At the MACE-MPA-0 (machine-learned potential) level, MgLu₂In (Fm-3m, no. 225) shows an E_form of -0.27 eV/atom.
According to PET-OMAD-S (machine-learned potential), rocksalt TiN ((001) in-plane biaxial strain of +1.5%, no out-of-plane cell relaxation) has a lowest q = 0 optical phonon frequency ν_opt (minus sign if imaginary) of 493.2 cm^-1.
According to PBEsol, La2PdNiGa4 (Amm2) (+1% uniaxial strain along [010]) has a mean atomic volume of 20.0 A^3/atom.
According to MACE-MPA-0 (machine-learned potential), Mg₂PdIn (F-43m, no. 216) has a mean atomic volume of 18.6 A^3/atom.
According to PBEsol, Co2InNi (Cmmm) (on the lattice of Co2PdNi) has a mean nearest-neighbour distance of 2.507 Å and a mean distance between the indium site and the 12 closest atoms of 2.542 Å.
According to PET-OMat-S (machine-learned potential), Ag₃CuCo₂Sn₂ (P-4m2, no. 115) has a lowest q = 0 optical phonon frequency ν_opt (minus sign if imaginary) of 31.79 cm^-1.
At the PET-OMat-S (machine-learned potential) level, In₂GaAlSb₄ (Pm, no. 6) (remark: without LO-TO splitting) shows a highest-frequency Γ mode without LO–TO splitting of 289 cm^-1.
According to PBE+D3(BJ), CdSnO₂ (P4mm, no. 99) has an E_form of -1.01 eV/atom.